DFT results

r2SCAN gives BaMg2Ag2In2 (R-3m) a volume of 26.1 Å³/atom.
r2SCAN predicts that Zr₃SnC₂ MAX phase has a shear modulus of 108 GPa, a Young's modulus of 263 GPa, a Poisson ratio of 0.22, a density of 7.02 g/cm³, a hydrostatic bulk modulus of 158 GPa and a universal anisotropy index of 0.01.